Crystal & Space group & Case & Functional & Remark & Result \\
\hline
cubic Sc2O3 & Ia-3, no. 206 & hydrogen-magnesium pair (H_i–Mg_Sc), charge 0, C1 symmetry, local vibrational mode: the 3rd highest of 3, a bend or wag of H across its bond to O & RPBE at r2SCAN's lattice & - & harmonic frequency ω 950 cm-1 \\
MgO & Fm-3m & B on Mg's site next to Na on Mg's site, charge 0 & r2SCAN & such values missed their lab check & initial-state O 1s core-level shift ΔEB with respect to the perfect crystal for the atom at 3.8 Å from the defect centre -0.78 eV; initial-state O 1s core-level shift ΔEB with respect to the perfect crystal for the atom at 3.9 Å from the defect centre -0.78 eV \\
non-crystalline ZnSnO3 & - & reaction Sn-O + H2O → Sn-OH + H-O of one molecule with one Sn-O bond, at one representative 2.03 Å Sn–O bond, attacked Sn coordinated by 6 O, leaving O by 1 Zn and 2 Sn at 106° and 128° to that bond & rev-vdW-DF2 on r2SCAN+rVV10 geometries & the same calculation in r2SCAN+rVV10 missed its lab check on reaction energies; a learned potential made the glass; other bonds change too; the search is unsure in glasses with a metal; the molecule falls apart with no barrier; the attacked bond doesn't fully break & product-state energy with the free molecule plus empty glass as the zero of energy (negative = more stable) 0.68 eV \\
tetragonal (P42/nmc) Hf0.5Zr0.5O2 co-doped with Al on 6.25% and Ti on 3.12% of the cation sites, with compensating vacancies on 1.56% of the O sites & - & stress-free, Zr15Hf14Al2TiO63 SQS supercell, one configuration & r2SCAN & not checked against measurements; the tetragonal cell is distorted, and is tetragonal only on average & minimum pseudocubic lattice parameter 5.063 Å; length of the middle pseudocubic axis 5.069 Å; maximum pseudocubic lattice parameter 5.218 Å \\
gaseous ZrF3(NH2) & - & name: amidotrifluorozirconium & binary-encounter-Bethe (BEB) theory on G0W0 levels//ωB97X-D3(BJ) & not checked against measurements & maximum of the total ionization cross section σ_ion(E) for electron collisions 10.1 Å²; electron energy E_max at peak ionization cross section 101 eV \\
amorphous Ga-Zn oxide (Ga:Zn = 1:5) & - & O atom (bonded to 1 Ga and 3 Zn; 3.64 Å from the defect) at interstitial H (charge +1; as a hydroxyl; nearest metals Ga at 2.5 Å, Zn at 2.6 Å, Zn at 2.9 Å, Zn at 2.9 Å and Zn at 3.0 Å) & LAK on r2SCAN geometries & such values missed their lab check; a learned potential made the glass & ¹⁷O QCC (C_Q) 4.95 MHz \\
reaction AlH3(N(CH3)3)* → AlH2(N(CH3)3)* + H* on Al-terminated Al3Ti(110) precovered with 15.0 F per nm² & - & slab area 1.4 × 10⁻¹⁴ cm² per cell & rev-vdW-DF2 & the layer has a lower arrangement that the search missed; the barrier may be far too high, as the path may not begin at the reactant's lowest pose; the surface itself rearranges; counts from the reactant's rearranged layer; the top may be too high, as its layer is in a higher form than the reactant's; may include a further rebuilding of the surface & Al-H bond length in the transition state (breaking bond) 2.40 Å; ν_imag of the transition state (magnitude, slab frozen) 90 cm-1; net atomic Bader charges summed over the adsorbate in the transition state 0.10 e; change in forward activation energy on including zero-point energy -0.05 eV \\
monoclinic ZrO2 (P21/c) alloyed with Sc and Mo at 12.5% and 6.25% of the metal sites, respectively & - & stress-free, Zr26Sc4Mo2O64 SQS supercell, one configuration & r2SCAN+rVV10 & not checked against measurements & minimum pseudocubic lattice parameter 5.101 Å; length of the middle pseudocubic axis 5.212 Å; maximum pseudocubic lattice parameter 5.260 Å \\
clean GaN(10-10) & - & surface Ga atom (bonded to H and 3 N; 0.1 Å above the adsorbate-free surface's top heavy atom; one of 2 alike) beside reacted Si2H6 (split into H4Si2 (on N) and 2 × H (on Ga)), adsorbed at a surface density of 1.01 × 10¹⁴ per cm² & PBEsol ΔSCF on r2SCAN+rVV10 geometries & its lab check passed, but had no case like this; its calibration, in a metal, may not carry over; other products may be lower & Ga 2p3/2 BE (vs. E_vac of the adsorbate-free surface, one-point calibration to experiment) 1121.82 eV \\
LaCl3 bulk & P63/m & etch reaction LaCl3(s) + DME(g) → LaCl3(DME)(g) (DME = 1,2-dimethoxyethane) & RPBE//r2SCAN+rVV10 & only r2SCAN+rVV10 has a lab check's verdict & overall energy of reaction per atom etched 0.37 eV \\
gaseous Zr(OH)4 & - & name: tetrahydroxozirconium & G0W0@ωB97X-D3(BJ)//ωB97X-D3(BJ) & not checked against measurements & vertical ionization energy from occupied level 1 (counted from the HOMO, degenerate levels as one) 11.2 eV; vertical ionization energy from occupied level 2 (counted from the HOMO, degenerate levels as one) 11.8 eV; vertical ionization energy from occupied level 3 (counted from the HOMO, degenerate levels as one) 12.5 eV; vertical ionization energy from occupied level 4 (counted from the HOMO, degenerate levels as one) 16.5 eV; vertical ionization energy from occupied level 5 (counted from the HOMO, degenerate levels as one) 29.7 eV; vertical ionization energy from occupied level 6 (counted from the HOMO, degenerate levels as one) 37.8 eV \\
a bilayer of PtSSe (Se-Pt-S from the bottom) on GaS with its upper layer shifted 5/6 of the cell's long diagonal from AbbA AbC stacking & - & sites lettered from the bottom, anions in capitals, strained to a common lattice, AbbA BcA is at 1/3 & r2SCAN+rVV10 & not checked against measurements & stacking energy relative to AbbA BcA 39.67 meV per unit cell; van der Waals gap (distance between facing atomic planes) 3.580 Å; electrostatic potential of the top vacuum region relative to the bottom one -791.7 mV \\
decomposition of surface-bound MoCl5 to surface-bound MoCl4 and Cl on Mo(110) with 5.3 coadsorbed CO per nm² & - & slab area 1.12 × 10⁻¹⁴ cm² per cell & harmonic transition-state theory on RPBE//rev-vdW-DF2 & an adsorbed state may be short-lived; it may split as it lands; may be too fast, as any rise to the separated fragments isn't counted & log10 of the rate constant of the forward reaction in s⁻¹ at 200 °C 9.8; log10 of the rate constant of the forward reaction in s⁻¹ at 300 °C 10.3; log10 of the rate constant of the forward reaction in s⁻¹ at 400 °C 10.6 \\
clean Pt(111) & - & surface Pt atom (bonded to 9 Pt, and to B of the adsorbate; 0.1 Å above the adsorbate-free surface's top heavy atom; one of 2 alike) beside the adsorbed product of the step BCl3 → BCl2* + Cl*, adsorbed at a surface density of 0.94 × 10¹⁴ per cm² & r2SCAN ΔSCF on r2SCAN+rVV10 geometries & its lab check passed, but had no case like this; the program warned about the relaxation's electronic state; the product may have lower forms & BE(Pt 4f7/2) relative to the Fermi edge with single-line experimental calibration 71.26 eV; Pt 4f7/2 chemical shift referenced to the substrate's own Pt 4f7/2 line 0.20 eV; initial-state component of the Pt 4f7/2 binding energy shift with respect to the substrate line -0.22 eV; ΔBE_final(Pt 4f7/2) vs. substrate peak 0.42 eV \\
bare GaP(110) & - & etch step (*Br)2(*PH)GaBr → the surface without it + GaBr3(g) (GaBr3 leaving; once the site has reacted with 3 HBr), 1.25 nm² cell & RPBE//r2SCAN+rVV10 & not checked against measurements & net reaction energy after product desorption 0.29 eV \\
otherwise hydrogen-terminated diamond(110) & - & reaction NH3(g) → NH2* + H* (dissociative adsorption) at two bonded surface atoms (bare C and bare C), slab model with a 1.07 nm² lateral cell & transition-state theory on rev-vdW-DF2//r2SCAN+rVV10 & r2SCAN+rVV10 missed its lab check on barriers & log10 of the reaction rate per free site in s⁻¹ from the gas at 1 Torr and 700 °C -3.2; log10 of the reaction rate per free site in s⁻¹ from the gas at 1 Torr and 900 °C -2.3; log10 of the reaction rate per free site in s⁻¹ from the gas at 1 Torr and 1100 °C -1.6 \\